DFT results

[r2SCAN] Ge solute atom in the [001]-tilt Σ5 (210) symmetric grain boundary of bcc Mo, one Mo atom replaced by solute per 0.89 nm² of GB, 1.0 Å from the boundary plane (remark: this method missed its lab check): segregation energy from a substitutional site in bulk Mo (negative if bound) = -0.54 eV